Calculated properties

When Cd_{Hf} in monoclinic hafnium(IV) oxide (net spin moment: 2 μB for charge +2, 1 μB for charge +1) is calculated with HISS (remark: the same atoms are lower as another defect; such values missed their lab check), the full width at half maximum of the emission band at 0 K for electron capture at charge +2 is 0.53 eV.
When interstitial Zn in diamond-cubic Ge (space group Fd-3m) (net spin 0 μB at charge +2 and 1 μB at charge +1) is calculated with HSE06 (remark: such values missed their lab check), the full width at half maximum of the emission band at 0 K for electron capture at charge +2 is 0.04 eV and the luminescence band width at 0 K for capture of a hole by the defect with charge +1 is 0.04 eV.
When Ag on Si's site in 4H-SiC (space group P63mc) (on the hexagonal site of Si, net spin 2 μB at charge +1 and 3 μB at charge 0) is calculated with HISS (remark: such values missed their lab check), the full width at half maximum of the emission band at 0 K for electron capture at charge +1 is 0.32 eV.
We ran HISS on S_{O} in alpha-aluminum(III) oxide (net spin moment: 1 μB for charge +1, 0 μB for charge 0) (remark: one charge is never the lowest (negative U); such values missed their lab check) and found that its full width at half maximum of the emission band at 0 K for electron capture at charge +1 is 0.77 eV and its luminescence band width at 0 K for capture of a hole by the defect with charge 0 is 0.72 eV.
When Si_{i} in β-trisilicon tetranitride (total spin moment of 1 μB in the -3 charge state and 0 μB in the -4 charge state, with a metastable structure in the -4 charge state) is calculated with r2SCAN (remark: an unsure charge correction; such values missed their lab check), the luminescence band width at 0 K for capture of a hole by the defect with charge -4 is 0.54 eV.
We ran r2SCAN on the V_{Si}–O_{i} pair in diamond cubic elemental silicon (space group Fd-3m) (net spin moment: 0 μB for charge 0, 1 μB for charge -1) (remark: such values missed their lab check) and found that its luminescence band width at 0 K for capture of a hole by the defect with charge -1 is 0.10 eV.
We ran r2SCAN on K_{Ga} in hexagonal gallium mononitride (net spin moment: 1 μB for charge -1, 0 μB for charge -2) (remark: such values missed their lab check) and found that its full width at half maximum of the emission band at 0 K for electron capture at charge -1 is 0.39 eV and its luminescence band width at 0 K for capture of a hole by the defect with charge -2 is 0.28 eV.
When Au on Si's site in alpha-quartz SiO2 (space group P3221) (net spin 1 μB at charge 0 and 0 μB at charge -1) is calculated with DD-r²SCAN (remark: such values missed their lab check), the full width at half maximum of the emission band at 0 K for electron capture at charge 0 is 0.57 eV and the luminescence band width at 0 K for capture of a hole by the defect with charge -1 is 0.56 eV.
We ran HISS on V_{O} in hafnium zirconate (HfZrO4) (space group Pc) (at an O site coordinated by 2 Hf and 2 Zr (mean distance 2.19 Å), magnetic moment 1 μB in charge state -1 and 0 μB in charge state -2) (remark: the host also self-traps holes; such values missed their lab check) and found that its luminescence band width at 0 K for capture of a hole by the defect with charge -2 is 0.49 eV.
When Os_{Zr} in monoclinic zirconium(IV) oxide (space group P21/c) (net spin moment: 3 μB for charge +1, 2 μB for charge 0) is calculated with DD-r²SCAN (remark: the host also self-traps holes; such values missed their lab check), the luminescence band width at 0 K for capture of a hole by the defect with charge 0 is 0.54 eV.
We ran HISS on Pt_{Ga} in indium gallium zinc oxide (InGaZnO4) (space group P2/m) (cation-ordered structure, total magnetic moment 0 μB for q = +1 and 1 μB for q = 0) (remark: a lower electronic state was found; such values missed their lab check) and found that its full width at half maximum of the emission band at 0 K for electron capture at charge +1 is 0.57 eV.
We ran r2SCAN on the Ge_{C}–V_{C} pair in diamond (carbon) (net spin moment: 2 μB for charge 0, 1 μB for charge -1) (remark: such values missed their lab check) and found that its full width at half maximum of the emission band at 0 K for electron capture at charge 0 is 0.11 eV and its luminescence band width at 0 K for capture of a hole by the defect with charge -1 is 0.16 eV.
We ran DD-r²SCAN on Ni on Al's site in wurtzite AlN (space group P63mc) (net spin 3 μB at charge 0 and 2 μB at charge -1) (remark: such values missed their lab check) and found that its full width at half maximum of the emission band at 0 K for electron capture at charge 0 is 0.60 eV and its luminescence band width at 0 K for capture of a hole by the defect with charge -1 is 0.57 eV.
When Pt_{Ga} in monoclinic gallium sesquioxide (Ga site with O coordination number 6 and average bond distance 2.00 Å, supercell moment 0 μB for charge +1, 1 μB for charge 0) is calculated with HISS (remark: the host also self-traps holes; such values missed their lab check), the luminescence band width at 0 K for capture of a hole by the defect with charge 0 is 0.67 eV.